Calculated properties

| Crystal | Symmetry | System | Functional | Remark | Result |
|---|---|---|---|---|---|
| amorphous HfO2 on single-layer WSe2 | - | O atom (bonded to 3 Hf at 2.08 to 2.21 Å; 3.9 Å from the defect's centre; 2.8 Å into the amorphous HfO2 from the interface) at an O vacancy (charge 0; 1.5 Å into the amorphous HfO2 from the interface) in a stack | r2SCAN ΔSCF on HSE06+D3(BJ) geometries | atoms' shifts narrowly missed their lab check; one small model of the interface | ΔBE(O 1s) vs. the interior mean of defect-free amorphous HfO2 -0.65 eV |
| amorphous In-Zn oxide (In:Zn = 5:1) | - | O atom (bonded to 4 In; 3.14 Å from the defect) at interstitial H (charge +1; as a hydroxyl; nearest metals Zn at 2.4 Å, In at 2.6 Å, Zn at 2.7 Å, In at 2.7 Å and In at 2.8 Å) | r2SCAN meta-GGA | such values missed their lab check; a learned potential made the glass | ¹⁷O NMR quadrupolar coupling parameter C_Q 3.44 MHz; quadrupolar asymmetry 0.82 |
| hydroxylated hexagonal La2O3(0001) surface at a coverage of 10.0 OH nm⁻² | - | F atom (bonded to Mo, and to 2 La of the surface) of intact adsorbed MoF6, at a coverage of 0.83/nm² | r2SCAN+rVV10 | one of several forms of this termination; the surface is metastable, as it has a lower form; a bond of the surface opens | length of the F–Mo bond 2.06 Å; shortest F(adsorbate)–La(surface) bond length 2.74 Å; max. F-La bond length (adsorbate-substrate) 2.76 Å; vertical offset Δz from the highest non-H atom of the pre-adsorption surface 0.1 Å |
| a single In adatom at a close-packed step of Ir(100) | - | - | r2SCAN+rVV10 | - | distance to the nearest Ir atom at the step's foot 2.79 Å; q_Bader at the step foot 0.66 e; absolute value of the Hirshfeld magnetic moment at the step's foot 0.00 μB |
| the aqueous oxidation of the Si-P bond of SiH2(OH)-PH2 (a cluster model of phosphorus-doped silicon) by H2SO5 | - | 3 further explicit waters, etchant at 1 mol/L, its parts already together, multistep oxidation | r2SCAN-D4/SMD//B3LYP-D4 | this method missed its lab check | reactant-complex free energy at 25 °C, referenced to the free reactants 14.0 kJ/mol; Gibbs energy of the first transition state relative to the separated reactants (P-O forms, O-O breaks and H transfer, 25 °C) 41.7 kJ/mol; Gibbs energy of the first intermediate relative to the separated reactants (with the bond whole after the oxidant has split, 25 °C) -313.9 kJ/mol; Gibbs energy of the second intermediate relative to the separated reactants (with the bond whole after the oxidant has split, 25 °C) -328.4 kJ/mol; relative Gibbs energy of TS3 at 25 °C (Si-O bond formation and H transfer, separated reactants = 0) -317.4 kJ/mol; Gibbs energy of the third intermediate relative to the separated reactants (adduct after the oxidant has split, 25 °C) -332.5 kJ/mol |
| Cu | Fm-3m, No. 225 | Ni-B pair (Ni on Cu's site and interstitial B), supercell of 108 sites, pair distance 1.84 Å, 4 shared host neighbours, B with 5 neighbouring Cu | r2SCAN meta-GGA | - | Ni magnetic moment 0.00 μB; B magnetic moment 0.00 μB |
| Hf | P63/mmc, No. 194 | C trapped at a vacancy, vacancies in thermal equilibrium, CH4 and H2 partial pressures of 1 bar each, neglecting compound formation | r2SCAN+rVV10 on rescaled r2SCAN geometries | not checked against measurements; a site further from the vacancy may bind it more | log₁₀ solubility of C (C/host atomic ratio) at 100 °C -12.9; log₁₀ solubility of C (C/host atomic ratio) at 400 °C -4.5 |
| F-43m InAs containing 5.6×10²⁰ cm⁻³ of Mn_In defects (3.12% of In sites) | - | ordered neutral dopants, r2SCAN+rVV10 lattice parameters of the pristine host, spin-orbit coupling neglected | LAK on r2SCAN geometries | not checked against measurements | minority-channel Mn d-level centroid in the conduction band, E − E_VBM 2.25 eV; onset of the minority-spin Mn d-derived conduction-band states above the VBM 1.97 eV; top of the minority-spin-channel Mn d band inside the conduction band, referenced to the VBM 3.07 eV; occupancy of the minority-spin Mn d level in the conduction band 0.0 %; percentage of the minority-spin Mn d level in the conduction band residing on the Mn atom 45 % |
| regular Si–O bond, near-interface, SiO2 on 4H-SiC polar faces | - | 1.7 Å into the amorphous SiO2 from interface 1, the Si face, (0001), of 4H-SiC against SiO2, total charge 0, reaction: among the atoms of Si-O + HF, a step that breaks F-H and forms Si-F and O-H | HISS | one path at one site in one model; a more direct path may be much lower; not checked against measurements | apparent activation energy relative to the separated neutral site and gas-phase HF 1.73 eV |
| tetragonal BaTiO3 | P4mm, No. 99 | substitutional Ce impurity at the Ti site, μi = μi(pure element) for every species | rev-vdW-DF2 with HSE06 band edges | the perfect host is probably unstable at 0 K; not checked against measurements | defect formation energy at mid-gap 0.79 eV; lowest-formation-energy charge state at midgap 0.00 e |
| ordered In0.25Al0.75As | P-43m, No. 215 | interstitial B atom, ordered alloy, elemental reference states for all atomic chemical potentials | rev-vdW-DF2 with HSE06 band edges | a lower state may be missing; not checked against measurements | defect formation energy at mid-gap 3.70 eV; lowest-formation-energy charge state at midgap 1 e |
| AlCl adlayer on Al-terminated Ni2Al3(10-11) | - | slab cell with a surface area of 1.21 nm² | rev-vdW-DF2 | not checked against measurements; at best metastable in rev-vdW-DF2 | average adsorption energy per adsorbate at a coverage of 10.8 nm⁻² (negative if bound) -1.80 eV |
| MgO | Fm-3m | Ti on Mg's site next to interstitial H, in its lowest form at each charge | HSE06 hybrid DFT | not checked against measurements | (+/0) CTL above the VBM 4.05 eV; d(ET − EV)/dp, +1/0 level 16 meV/GPa; pressure coefficient of EC − ε(+1/0) 48 meV/GPa |
| NiSi2 | Fm-3m, No. 225 | N trapped at a vacancy of Si | RPBE on rescaled r2SCAN geometries | not checked against measurements | log10 of the vacancy concentration per host atom required to trap 50% of the N at 100 °C -3.8; log10 of the vacancy concentration per host atom required to trap 50% of the N at 400 °C -2.3; log10 of the vacancy concentration per host atom required to trap 50% of the N at 800 °C -1.6 |
| gaseous Hf(OMe)4(SMe2)⁺ | - | doublet, cation of: (dimethyl sulfide)tetramethoxohafnium | ωB97X-D3(BJ) | - | Hirshfeld charge q(Hf) 0.88 e; algebraically smallest sum of Hirshfeld atomic charges over one CH₃O ligand -0.17 e; highest net Hirshfeld charge of any OCH3 ligand -0.09 e; Hirshfeld charge on the dimethyl sulphide ligand 0.67 e; Hf Hirshfeld spin population 0.01; lowest Hirshfeld spin density on a single methoxy group 0.00 |
| Al2La | Fd-3m, No. 227 | randomly placed Al vacancies, concentration 9% on the aluminum sublattice, 5.9 per 100 sites overall | DFT (PBEsol) | - | shortest La–La distance 3.28 Å; d_min(La–Al) 3.24 Å; shortest Al–Al distance 2.74 Å |